Computed values

cesium europium sulfide (CsEuS2) (R-3m, no. 166), 151Eu Mössbauer resonance by r2SCAN+rVV10 → isomer shift against EuF3 (Eu) -2.1 mm/s
TlEu(CO3)2 (C2/c, no. 15), 151Eu Mössbauer resonance by r2SCAN meta-GGA → isomer shift against EuF3 (Eu) -0.3 mm/s
pyrochlore iridate Eu2Ir2O7, 151Eu Mössbauer resonance by r2SCAN meta-GGA → isomer shift against EuF3 (Eu) -1.6 mm/s
SrEuZrTiO6 (F-43m, no. 216), 151Eu Mössbauer resonance by r2SCAN meta-GGA → isomer shift against EuF3 (Eu) -13.5 mm/s, quadrupole coupling (Eu) 0.00 mm/s
europium platinum aluminum germanide (EuPtAl2Ge) (I4mm, no. 107), 151Eu Mössbauer resonance by r2SCAN meta-GGA → isomer shift against EuF3 (Eu) -8.7 mm/s, quadrupole coupling (Eu) 9.15 mm/s, field gradient Vzz (Eu) 7.28 ×10²¹ V/m², field gradient's asymmetry (Eu) 0.01
Ba2EuUO6 (P21/c), 151Eu Mössbauer spectrum by r2SCAN meta-GGA → isomer shift against EuF3 (Eu) -2.7 mm/s
europium magnesium hydride (Eu2MgH6) (P-3m1, no. 164), 151Eu Mössbauer resonance by r2SCAN meta-GGA → isomer shift against EuF3 (Eu) -11.7 mm/s, quadrupole coupling (Eu) -12.44 mm/s, field gradient Vzz (Eu) -9.90 ×10²¹ V/m², field gradient's asymmetry (Eu) 0.00
sodium strontium europium fluoride (Na2SrEuF8) (I-4m2, no. 119), 151Eu Mössbauer resonance by r2SCAN meta-GGA → isomer shift against EuF3 (Eu) 8.6 mm/s
potassium europium fluoride (K2EuF5) (Pnma, no. 62), 151Eu Mössbauer resonance by r2SCAN meta-GGA → isomer shift against EuF3 (Eu) 2.0 mm/s
elpasolite Cs2LiEuCl6, 151Eu Mössbauer resonance by r2SCAN+rVV10 → isomer shift against EuF3 (Eu) 0.6 mm/s
CsEuMnO3 (Cmcm), 151Eu Mössbauer spectrum by r2SCAN meta-GGA → isomer shift against EuF3 (Eu) -1.8 mm/s
EuMgGa3 intermetallic (I-4m2, no. 119), 151Eu Mössbauer resonance by r2SCAN meta-GGA → isomer shift against EuF3 (Eu) -9.8 mm/s, quadrupole coupling (Eu) 8.49 mm/s, field gradient Vzz (Eu) 6.76 ×10²¹ V/m², field gradient's asymmetry (Eu) 0.00
europium chloride (Eu2Cl5) (C2/c, no. 15), 151Eu Mössbauer resonance by r2SCAN+rVV10 → isomer shift against EuF3 (Eu) -6.6 mm/s
KEuSiSe4 (P2_1/m, no. 11), 151Eu Mössbauer resonance by r2SCAN+rVV10 → isomer shift against EuF3 (Eu) -7.9 mm/s, quadrupole coupling (Eu) 10.46 mm/s, field gradient Vzz (Eu) 8.32 ×10²¹ V/m², field gradient's asymmetry (Eu) 0.34
EuBe3O4 (P-62c), 151Eu Mössbauer spectrum by r2SCAN meta-GGA → isomer shift against EuF3 (Eu) -13.0 mm/s, quadrupole coupling (Eu) -11.88 mm/s, field gradient Vzz (Eu) -9.45 ×10²¹ V/m², field gradient's asymmetry (Eu) 0.00
SrEuCu2S2F2 (P4mm, no. 99), 151Eu Mössbauer resonance by r2SCAN meta-GGA → isomer shift against EuF3 (Eu) -13.4 mm/s, quadrupole coupling (Eu) 0.27 mm/s, field gradient Vzz (Eu) 0.21 ×10²¹ V/m², field gradient's asymmetry (Eu) 0.00
francium sodium europium bromide (Fr2NaEuBr6) (Fm-3m, no. 225), 151Eu Mössbauer resonance by r2SCAN+rVV10 → isomer shift against EuF3 (Eu) -0.9 mm/s
Chevrel-phase EuMo6Se8, 151Eu Mössbauer resonance by r2SCAN meta-GGA → isomer shift against EuF3 (Eu) -11.0 mm/s, quadrupole coupling (Eu) -14.30 mm/s, field gradient Vzz (Eu) -11.4 ×10²¹ V/m², field gradient's asymmetry (Eu) 0.14
Ca2EuCu2O4Cl2 (I4/mmm, no. 139), 151Eu Mössbauer resonance by r2SCAN meta-GGA → isomer shift against EuF3 (Eu) -5.2 mm/s
EuGa2Sb2O7 (R32, no. 155), 151Eu Mössbauer resonance by r2SCAN meta-GGA → isomer shift against EuF3 (Eu) -13.0 mm/s, quadrupole coupling (Eu) -10.92 mm/s, field gradient Vzz (Eu) -8.69 ×10²¹ V/m², field gradient's asymmetry (Eu) 0.00
europium(III) fluoride (Pnma, no. 62), 151Eu Mössbauer resonance by r2SCAN meta-GGA → isomer shift against EuF3 (Eu) 1.8 mm/s
EuPd2Cu3 intermetallic (P6/mmm, no. 191), 151Eu Mössbauer resonance by r2SCAN meta-GGA → isomer shift against EuF3 (Eu) -5.0 mm/s, quadrupole coupling (Eu) 15.05 mm/s, field gradient Vzz (Eu) 12.0 ×10²¹ V/m², field gradient's asymmetry (Eu) 0.00
EuPb2Bi (P4/mmm), 151Eu Mössbauer spectrum by r2SCAN+rVV10 → isomer shift against EuF3 (Eu) -10.2 mm/s, quadrupole coupling (Eu) 4.44 mm/s, field gradient Vzz (Eu) 3.53 ×10²¹ V/m², field gradient's asymmetry (Eu) 0.00
EuB2S4 (P21/c), 151Eu Mössbauer spectrum by r2SCAN meta-GGA → isomer shift against EuF3 (Eu) -13.4 mm/s, quadrupole coupling (Eu) -8.33 mm/s, field gradient Vzz (Eu) -6.63 ×10²¹ V/m², field gradient's asymmetry (Eu) 0.34
KEuSiS4 (P2_1/m, no. 11), 151Eu Mössbauer resonance by r2SCAN meta-GGA → isomer shift against EuF3 (Eu) -4.4 mm/s
cerium europium boride (CeEuB8) (Cmmm, no. 65), 151Eu Mössbauer resonance by r2SCAN meta-GGA → isomer shift against EuF3 (Eu) -6.4 mm/s, quadrupole coupling (Eu) 8.41 mm/s, field gradient Vzz (Eu) 6.69 ×10²¹ V/m², field gradient's asymmetry (Eu) 0.60